formula & symmetry & system & theory & remark & result \\
\hline
H/Ge(110) (H-capped everywhere but the reacting site) & - & band of the Ge-H stretch of GeH bonded to three Ge (2 modes per cell) at the reacting site after the step AsH3(g) → AsH2* + H* (at two bonded surface atoms (bare Ge and bare Ge)), 1.4 nm² supercell & r2SCAN+rVV10 & the product may have lower forms & harmonic frequency ω of the band's lowest-frequency mode 2040 1/cm; upper end of the band's harmonic frequency range 2045 1/cm \\
amorphous Si4O5N2 & - & one CO2 molecule & PBE0-D3(BJ) on r2SCAN+rVV10 geometries & not checked against measurements; a learned potential made the glass; for the intact gas, which may also react with the glass & permeation energy barrier ΔE$_{perm}$ (top of the easiest pathway through the glass, with the free gas as zero), median value for 5 cells 1.58 eV; median migration energy E$_{m}$ of 5 model cells (deepest site to the peak of the lowest-barrier path across the glass) 2.03 eV \\
monoclinic HfO$_{2}$ & P2$_{1}$/c & Cu incorporated on the Hf sublattice (CuHf), spin magnetic moments of 2 and 1 μB in charge states -1 and -2, respectively, metastable in charge state -2 & DFT-HSE06 & the spin is unsure & mass-weighted displacement ΔQ between charge states -1 and -2 2.04 amu^½ Å; largest atom displacement on changing charge state, -1/-2 0.16 angstrom \\
Ru & P63/mmc & Sb on Ru's site at the top of the slip by 1/3[1-100] on (0001) & RPBE on r2SCAN geometries & not checked against measurements; the reference site may not be converged & segregation energy at the site closest to the fault plane (negative = bound) -0.756 eV \\
amorphous Ta2O5 with 4.7 OH per nm² & - & reaction O-H* + Ru(EtCp)2 → O-Ru(EtCp)* + EtCpH (Ru(EtCp)2 = bis(ethylcyclopentadienyl)ruthenium) at a full inhibitor layer of butanethiol (bound by BuSH + OH* → C4H9S* + H2O; 3.1 per nm²), less one molecule per cell,, 1.27 nm² cell, gas at 10 Pa & transition-state theory on rev-vdW-DF2//r2SCAN+rVV10 & not checked against measurements; one patch of a glass that a learned potential made; the slab has a lower form; with estimated vibrations & activation energy from the local Arrhenius slope for gaseous product desorption at 250 °C 1.01 eV; log10 of the first-order rate constant for desorption of the gaseous product in s⁻¹ at 250 °C 9.9 \\
amorphous SiO2 of low density & - & one HCl molecule, at one cell's bottleneck, in a ring of 8 Si and 8 O atoms, centred 2.79 Å from the nearest atom of the undisturbed glass, closest contact H to O 1.77 Å & r2SCAN on r2SCAN+rVV10 geometries & not checked against measurements; the glass is a bond-switching model; the top is approximate, as no saddle converged & permeation activation energy E$_{P}$ (maximum along the most favorable pathway through the glass, measured from the free gas) 0.14 eV; migration energy E$_{m}$ (deepest site to the peak of the lowest-barrier path across the glass) 0.37 eV \\
h-BN & P6$_{3}$/mmc & Sr incorporated on the B sublattice (SrB) & r2SCAN+rVV10 with HSE06 band edges & this method missed its lab check & maximum stable charge state, q$_{max}$ 1 e; lowest stable charge state -1 e \\
product complex of the gas-phase reaction Si(OCH3)3(CH2CH2CH3) + SiF(OH)(OSiH3)2 → Si(OCH3)2(CH2CH2CH3)(OSiF(OSiH3)2) + CH3OH & - & singlet; second reactant: a molecular model of a silanol beside a fluoride; surface modeled: silica & PW6B95-D3(BJ)//ωB97X-D3(BJ) & not checked against measurements & enthalpy relative to the separated reactants at 298 K -74.2 kJ/mol \\
amorphous In-Zn oxide (In:Zn = 1:3) & - & H atom (neighbours Zn at 1.55 Å (which has 3 O), Zn at 1.74 Å (3 O); nearest O at 2.37 and 2.41 Å) at an O vacancy holding one H (charge -1; as H on metal; the missing O was bonded to 1 In and 3 Zn; nearest metals Zn at 1.5 Å, Zn at 2.0 Å, Zn at 2.1 Å, In at 2.1 Å and In at 3.5 Å) & HSE06 on r2SCAN geometries & such values missed their lab check, which had only other elements; a learned potential made the glass; it may ionize in a larger cell; metals trap two of the electrons, and in HSE06 such forms are almost never as stable as charge +1 & C_Q (e²qQ/h) of ²H 0.066 MHz; asymmetry η$_{Q}$ of the quadrupole coupling tensor 0.50 \\
eta2-CuAl & - & - & rev-vdW-DF2 & not checked against measurements & temperature-dependent free energy of formation evaluated at 200 °C in the harmonic approximation -0.215 eV/atom; temperature-dependent free energy of formation evaluated at 300 °C in the harmonic approximation -0.213 eV/atom; temperature-dependent free energy of formation evaluated at 400 °C in the harmonic approximation -0.212 eV/atom \\
amorphous Al2O3 with 7.2 OH per nm² & - & reaction Mo(MeCp)(CO)2(NO) → Mo(MeCp)(CO)(NO)* + CO (Mo(MeCp)(CO)2(NO) = dicarbonyl(methylcyclopentadienyl)(nitrosyl)molybdenum) at a full inhibitor layer of (dimethylamino)trimethylsilane (bound by SiMe3(NMe2) + H* → SiC3H9* + C2H7N; 2.7 per nm²), 1.11 nm² cell & r2SCAN+rVV10 & an unconfirmed saddle; one patch of a glass that a learned potential made; the slab has a lower form & q$_{B}$(reacting O, TS) from Bader charge analysis -1.45 e; q$_{B}$(reacting Mo, TS) from Bader charge analysis 1.59 e; q$_{B}$(reacting C, TS) from Bader charge analysis 1.12 e \\
bare c(4×4)β-reconstructed GaAs(001) surface & - & reaction Al(CH3)3(g) → Al(CH3)2* + CH3* (dissociative adsorption) at the two atoms of one dimer (bare As and bare As), dimer at the centre of its block, simulation cell of 1.28 nm² & rev-vdW-DF2//r2SCAN+rVV10 & r2SCAN+rVV10 missed its lab check on barriers & activation energy with respect to the adsorbed reactant 1.45 eV; transition-state energy relative to the separated reactants 0.88 eV; activation energy of the reverse reaction 1.71 eV; overall energy barrier (largest rise from any state to a later one) 1.45 eV \\